DFT (r2SCAN) run on orthorhombic cesium hypophosphite in No. 62 finished: K0 = 12 GPa